Calculated properties

hafnium disilicide (HfSi2) in Cmcm, No. 63, C49 structure, axes c < a < b, in tension along [001], other stresses relaxed / r2SCAN (remark: past the first instability in r2SCAN) / minimum Si–Si distance at maximum stress among atoms that are neighbors in the unstrained crystal: 2.7 Å / largest separation of initially neighboring silicon atoms at the highest stress reached: 2.86 Å / minimum Hf–Si distance at maximum stress among atoms that are neighbors in the unstrained crystal: 2.75 Å / largest separation of initially neighbouring hafnium and silicon atoms at the highest stress reached: 3.00 Å